TmRu₂Sb (space group Fm-3m, #225) was studied in r²SCAN, where its ΔH_f equals -0.55 eV per atom.